compound, symmetry, system, functional, result
Ce3B2N4, Immm, "(0 0 1) facet, top layer Ce, then 2 N", DFT (r2SCAN), sphere-integrated magnetic moment of the topmost cerium atoms 0.79 μB
strontianite (SrCO3), -, "hydrogen interstitial defect, in the growth that favours it most", r2SCAN with HSE06 band edges, defect formation energy of the +1 charge state for EF at the valence band edge -1.15 eV; defect formation energy of the -1 charge state for EF at the valence band edge 5.96 eV